LaLuNb2S8 (I-4, tetragonal) / B3LYP (remark: doubtful: it includes the strain energy of another functional's geometry) / ΔH_mix relative to LaNbS4 (I41/a) and LuNbS4 (I41/a) 9.407 meV atom⁻¹